DFT results

[r2SCAN on r2SCAN+rVV10 geometries] (101) surface of α-cristobalite SiO2 with a single-silanol density of 4.9 nm⁻², C atom (in C2H6NSb; bonded to 3 H and N; one of 2 alike) of the adsorbed product of the step O-Sb(NMe2)2* + H → O-Sb(NMe2)* + HNMe2 (earlier: Sb(NMe2)3 binds at O-H and loses NMe2 as HNMe2), surface coverage 0.61 nm⁻² (remark: the product may have lower forms): C Bader charge (ground state) = 0.38 e, CLS_max − CLS_min for C 1s over like atoms (initial state) = 0.05 eV
[r2SCAN] interstitial O near the interface of amorphous Al2O3 on amorphous InGaZn4O7, 6.7 Å into the amorphous InGaZn4O7 from interface 1, bonded to 2 O at charge +2, bonded to 1 Ga + 1 In + 2 Zn at charge -2 (remark: one site in one model; the glass itself may hold the carrier; the same calculation in HSE06 missed its lab check): ε(0/-2) − E_VBM, a-InGaZn4O7 = 0.55 eV
[LAK on r2SCAN geometries] amorphous In-Ga-Zn-O (In:Ga:Zn = 2:3:1), O atom (bonded to 2 In and 1 Zn; 2.99 Å from the defect) at interstitial H (charge +1; as a hydroxyl; nearest metals Ga at 2.3 Å, Zn at 2.5 Å, In at 2.6 Å, Ga at 3.0 Å and In at 3.2 Å) (remark: such values missed their lab check; a learned potential made the glass): C_Q(¹⁷O) = 4.20 MHz
[HSE06] C (space group Fd-3m), magnesium-nitrogen pair (MgC–NC), lowest formation energy configuration for each q: relaxation volume in charge state 0 = 9.8 Å³, lowest (most negative or least positive) strain derivative of the formation energy among defect orientations, (001) biaxial tension, q = 0 = -542 meV/%, largest (most positive or least negative) strain derivative of the formation energy among defect orientations, (001) biaxial tension, q = 0 = -490 meV/%, lowest slope of formation energy vs. tensile strain among defect orientations, uniaxial stress along [110], charge 0 = -280 meV/%, strain derivative of the defect formation energy for uniaxial stress along [110] (tensile strain positive), charge state 0, maximum over defect orientations = -214 meV/%
[rev-vdW-DF2] NH2 adsorbed on Mo(321) with a precoverage of 12.6 NH nm⁻², simulation cell of 1.11 nm² in the surface plane: d_min(N–Mo), adsorbate N to surface Mo = 2.17 Å, N-H bond length of the adsorbed species = 1.02 Å
[PBEsol] Ru(0001)-(2×2)-O (hcp hollow, 1/4 ML), band of the symmetric Ru-F stretch of F bonded to two Ru (one mode per cell) at the reacting site after the step WF6 → WF5* + F*, lateral cell size 1.0 nm² (remark: not checked against measurements; the product may have lower forms): per-cell infrared absorption intensity for light polarized normal to the surface = 3.2 km/mol
[PBEsol with a finer k-mesh on r2SCAN+rVV10 geometries] shorted capacitor of wurtzite Al0.67Sc0.33N (0001) on Mo(110) and under W(110), 8 cation planes thick, ordered alloy with zigzag chains of the rarer cation, bcc Mo and bcc W strained to fit the film, abrupt single-domain model (remark: not checked against measurements): energy difference between polarization states (up minus down) = -0.14 J m-2
[HSE06 on r2SCAN geometries] amorphous Ga-Zn mixed oxide with a molar Ga-to-Zn ratio of 5:1, O atom (bonded to 4 Ga at 1.96 to 2.15 Å), defect-free quenched configuration #3 (remark: such values missed their lab check; a learned potential made the glass): C_Q(¹⁷O) = 1.90 MHz
[PBEsol with a finer k-mesh on r2SCAN+rVV10 geometries] wurtzite Al0.67Sc0.33N(0001) thin-film capacitor with its top and bottom Pt(111) electrodes shorted together, 8-cation-plane film, zigzag-chain ordered alloy, fcc Pt electrodes strained in-plane to match the film, sharp interfaces, single domain, Nb monolayer in place of the interfacial Pt plane of the top electrode, P directed toward the top interface (remark: the same calculation in HSE06 missed its lab check; an electrode reconstructed): electron barrier Φ_e at the interface with negative bound polarization charge = 1.52 eV, φ_Bn at the interface where P points from the film into the electrode = 1.38 eV, p-type Schottky barrier with polarisation pointing away from the interface = 1.25 eV, Schottky barrier for holes Φ_Bp (P toward the contact) = 1.39 eV
[r2SCAN+rVV10] non-crystalline MgAl2O4, one Kr atom, at one cell's bottleneck, in a ring of 5 Al, 1 Mg and 6 O atoms, centred 1.3 Å from the nearest atom of the undisturbed glass, closest contact Kr to O 2.50 Å (remark: not checked against measurements; a learned potential made the glass; bonds of the glass change; a lower path may be missing): activation energy of permeability (peak of the lowest-barrier path across the glass, gas-phase reference) = 5.67 eV, diffusion activation energy E_D (maximum along the most favourable pathway through the glass, measured from the most stable site) = 3.58 eV, zero-point energy (ZPE) correction to the energy barrier for permeation = 0.02 eV
[r2SCAN+rVV10] bare monoclinic ZrO2(-111), band of the antisymmetric deformation of CH3 bonded to N (mixed with the umbrella of CH3 bonded to N; the higher in wavenumber of 2 such; 2 modes per cell) at the reacting site after the step SiMe3(NMe2) → SiMe3* + NMe2*, 1.3 nm² cell (remark: the product may have lower forms): proportion of the band due to the named motion = 70 %
[r2SCAN ΔSCF] baddeleyite-type HfO2, tantalum in an interstitial position (Ta_i), charge +3, atom: O with 3 Hf at 2.18 to 2.24 Å, 1 Ta at 2.25 Å and 1 O at 2.62 Å, 2.3 Å from the defect (remark: such values missed their lab check; the ground state's spin is unsure): ΔE_B(O 1s) relative to the same site in the perfect lattice = 0.81 eV, O 1s binding energy minus its site-averaged value in the defect-free lattice = 1.06 eV, O 1s BE shift due to initial-state effects, relative to the same lattice site in the pristine bulk = 0.98 eV, final-state term of the O 1s CLS (referenced to the equivalent site in the defect-free bulk) = -0.17 eV